DFT results

crystal, case, functional, remark, result
unsupported (101) thin film of polar orthorhombic HfO2 (space group Pmn21) with a thickness of 2 metal-atom layers, "planes indexed in a 3.4 Å × 5.1 Å × 3.8 Å cell, no surface passivation, +/− faces refer to the polarization as cleaved", r2SCAN+rVV10, "not checked against measurements; the film left that phase as it relaxed, and what it became depends on the search", average cation Bader charge in cation layer 1 (counted from the positive polar surface) 2.58 e; average cation Bader charge in cation layer 2 (counted from the positive polar surface) 2.58 e
"freestanding (111)-oriented ZrO2 thin film 5 cation layers thick, cut from the ferroelectric orthorhombic Pca2_1 phase", "polarization axis c, lattice free to relax in plane, areas based on the as-cleaved geometry, adsorbate-free", r2SCAN+rVV10, not checked against measurements, average cation Bader charge in cation layer 1 (counted from the positive polar surface) 2.64 e; average cation Bader charge in cation layer 2 (counted from the positive polar surface) 2.68 e; average cation Bader charge in cation layer 3 (counted from the positive polar surface) 2.68 e; average cation Bader charge in cation layer 4 (counted from the positive polar surface) 2.68 e; average cation Bader charge in cation layer 5 (counted from the positive polar surface) 2.65 e
"slab model of the tetragonal Hf0.5Zr0.5O2 (110) surface (P42/nmc, free-standing, 3 cation layers)", "indices based on a 3.6 × 3.6 × 5.2 Å unit cell, layered Hf/Zr ordering, bare surfaces", r2SCAN+rVV10, "not checked against measurements; the film left that phase as it relaxed, and what it became depends on the search", "mean cation q_Bader (cation layer 1 from the surface, two-face average) 2.59 e; mean cation q_Bader (cation layer 2 from the surface, two-face average) 2.64 e"